Computed values

crystal  symmetry  method  remark  formation energy [eV per atom]  experiment
ordered HfCoSi$_{0.5}$Ge$_{1.5}$  Amm2, orthorhombic  DFT (r2SCAN)  -  -0.32  -
FePt$_5$  P4/mmm, tetragonal  BEEF-vdW  -  -0.10  -
Pd2CuIn  P4/mmm  DFT (r2SCAN)  -  -0.43  -
In2Al4N3P3  Cm  MACE-MPA-0 (machine-learned potential)  -  -0.58  -
GeRu$_2$ScSi  I4mm, tetragonal  DFT (PBEsol)  -  -0.67  -
LaLi5  F-43m  r²SCAN+SOC  -  0.07  -
AgAlSe$_2$  Ibam, orthorhombic  DFT-LDA  doubtful: it includes the strain energy of another functional's geometry  -0.48  -
Mg2ZrCu  P4/mmm  hybrid DFT (HSE06)  doubtful: it includes the strain energy of another functional's geometry  0.00  -
Al$_2$Au$_3$La  P6/mmm, hexagonal  MS-PBEl  -  -0.74  -
MnCu4ZnInGa  P4/mmm  DFT (PBEsol)  -  0.01  -
SSnTe  P2$_1$/m, monoclinic  rVV10  -  -0.29  -
HfZr3Pb2As2  P-6m2  DFT-LDA  doubtful: it includes the strain energy of another functional's geometry  -0.71  -
layered LiS$_2$Ti  P$\bar{3}$m1, trigonal  DFT (PBEsol)  -  -1.53  -
Fe$_4$NbTi$_6$W  I4/mmm, tetragonal  SCAN  doubtful: it includes the strain energy of another functional's geometry  -0.21  -
ordered Sc$_{0.5}$In$_{0.5}$BN$_2$  P4/mmm, tetragonal  RPA@r²SCAN  -  0.66  -
La$_4$Tl$_3$  R$\bar{3}$, rhombohedral  DFT (r2SCAN)  -  -0.47  -
C$_3$Ge$_2$Pb$_7$  Cm, monoclinic  N12  doubtful: it includes the strain energy of another functional's geometry  0.83  -
Se$_6$Sn$_2$Zr  P$\bar{3}$1c, trigonal  rev-vdW-DF2  -  -0.61  -
Al$_5$Ni$_2$Pt  I4/mmm, tetragonal  rev-vdW-DF2  -  -0.57  -
ordered Zn$_{0.6}$Hg$_{0.4}$Se  R3m, rhombohedral  DFT (PBEsol)  -  -0.45  -
Au$_2$I$_4$NaTl  I222, orthorhombic  GAM  doubtful: it includes the strain energy of another functional's geometry  -0.67  -
MnFe2Pt2Pd  P4/mmm  DFT (r2SCAN)  -  -0.36  -
alpha-P3N5  C2/c  PBEsol+D3  doubtful: it includes the strain energy of another functional's geometry  -0.40  P3N5 (phase not stated): formation enthalpy = -298 kJ/mol, or -0.386 eV/atom
ordered Mg$_{0.8}$Zn$_{0.2}$S$_{0.8}$Se$_{0.2}$  P1, triclinic  DFT (PBEsol)  -  -1.26  -
AgSc$_5$Se$_8$  I$\bar{4}$, tetragonal  BEEF-vdW  -  -1.47  -
Mg2Hg6S5Se3  P3m1  PET-OMat-S (machine-learned potential)  -  -0.44  -
In$_4$S$_4$Se  C2/m, monoclinic  DFT (r2SCAN)  -  -0.65  -
Co$_3$Fe$_2$Pt  P3m1, trigonal  MACE-MPA-0 (machine-learned potential)  -  0.06  -
ClCoFeP  Pmm2, orthorhombic  rev-vdW-DF2  -  -0.16  -
Hf$_3$MoSe$_6$  R$\bar{3}$, rhombohedral  DFT (PBEsol)  -  -1.09  -
AlPtW$_6$  P4/mmm, tetragonal  DFT (PBEsol)  -  0.04  -
ordered Cd$_{0.25}$Zn$_{0.75}$O  Cm, monoclinic  DFT (r2SCAN)  -  -1.51  -